According to r2SCAN-D4/SMD//B3LYP-D4, OH⁻-induced splitting of Si(OH)2F-OSiH3 (SiO2 model cluster) at its Si–O bond under aqueous conditions (no further explicit waters, etchant at 1 mol/L, associative path) (remark: this method missed its lab check; with so few waters the separated reactants lie too high, so the etchant seems too reactive) has a complexation free energy at 25 °C (reactant complex minus separated reactants) of -73.5 kJ/mol, a ΔG‡(TS1) vs. separated reactants (Si–O formation + H transfer, 25 °C) of -18.4 kJ/mol, a G_rel of the intermediate (adduct, 25 °C, separated reactants as reference) of -85.3 kJ/mol, a G(TS2) − G(separated reactants) for the Si–O bond-breaking step at 25 °C of -46.1 kJ/mol and a product-complex free energy at 25 °C, referenced to the free reactants of -70.1 kJ/mol.
At the scalar-relativistic CCSD(T) level, a pair of neutral Cu and Pt atoms in vacuum (ΔE = E_pair − ΣE_atom, lowest electronic state identified) (remark: not checked against measurements) shows a V(r = 0.9 Å) of 267.2 eV.
At the PBEsol level, Ca-doped polar orthorhombic Hf0.5Zr0.5O2 (Pca2₁) with Ca on 3.12% of cation sites and charge-compensating vacancies on 1.56% of O sites ((001)-oriented film, ε = +1% (biaxial), one Zr16Hf15CaO63 special quasirandom structure, monodomain, x1 along the long cell axis, x3 along P referenced to fluorite) (remark: not checked against measurements) shows an out-of-plane d33,f of a substrate-clamped film of -4.48 pm/V.
At the ωB97M-V//ωB97X-D3(BJ) level, the dissociation of an isolated LaBr2(NH2) molecule into LaBr(NH2) and Br⁻ upon capture of a free electron (remark: not checked against measurements) shows a thermochemical threshold at 0 K of 1.55 eV.
At the PBE0-D3(BJ)//ωB97X-D3(BJ) level, the gas-phase ion-pair formation e⁻ + n-C3F7OCH3 → CF3CF2CF2OCH2⁺ + H⁻ + e⁻ (parent molecule: heptafluoropropyl methyl ether) (remark: not checked against measurements) shows a thermochemical threshold at 0 K of 11.65 eV.
According to optB88-vdW//rev-vdW-DF2, the niobium carbide Nb4C3 (Pm-3m) (remark: not checked against measurements; has imaginary modes) has a formation enthalpy of -0.5 eV per atom.
According to PBEsol, wurtzite AlN co-doped with Zn (16.7% of cation sites) and Si (16.7% of cation sites) ((0001) film, -3% epitaxial strain, one Al32Zn8Si8N48 SQS supercell, single-domain state) (remark: not checked against measurements) has a piezoelectric tensor component e33 of 0.80 C/m2, a piezoelectric tensor component e31 of -0.76 C/m2, a piezoelectric tensor component e15 of -0.55 C/m2 and an effective thin-film piezoelectric coefficient e31,f of -0.97 C/m2.
At the optB86b-vdW level, AP-stacked bilayer PtS2 along the sliding path from AbC AcB to AbC BaC (biaxially strained by -2%, stacking written from the bottom layer up, anion sites capitalized) (remark: the same calculation in r2SCAN+rVV10 missed its lab check; sensitive to the choice of valence shells) shows a Frenkel–Kontorova soliton width for a shear wall of 3.03 nm.
At the r2SCAN+rVV10 level, the reaction [C4H9S]* + MoCl5 → Cl* + [C4H9S]MoCl4* at a full inhibitor layer of butanethiol (bound by BuSH → C4H9S* + ½ H2; 5.9 per nm²), less one molecule per cell, on pristine Mo(110) (A = 1.54 nm² per cell) shows a d_short(Mo-S) of the reacting pairs at the TS of 2.42 Å, a longer active Mo-S distance in the transition state of 3.27 Å, a d_short(Mo-Cl) of the reacting pairs at the TS of 2.56 Å and a longer active Mo-Cl distance in the transition state of 2.83 Å.
At the rev-vdW-DF2//PBE0-D3(BJ) level, the gas-phase reaction AlH2(N(CH3)2) → AlH(N(CH3)2) + H (remark: not checked against measurements) shows a reaction enthalpy at 298 K of 349.6 kJ/mol.
At the r2SCAN+rVV10//rev-vdW-DF2 level, C2 dissociation (C2* → 2 C*) over Pt(111) (remark: the same calculation in rev-vdW-DF2 missed its lab check; no saddle, as the path falls straight to the products) shows an energy of the highest point on the proposed path relative to the adsorbed reactant of 0.02 eV.
According to r2SCAN ΔSCF on r2SCAN+rVV10 geometries, a C atom (in CO; bonded to O, and to 3 Ir of the surface) of the adsorbed product of the step CoCp(CO)2 → Co(C5H5)(CO)* + CO* on bare Ir(111) surface (surface coverage 0.98 nm⁻²) (remark: its lab check passed, but had no case like this; the product may have lower forms) has a C 1s core-level binding energy relative to E_F (calibrated against one experimental peak) of 285.48 eV.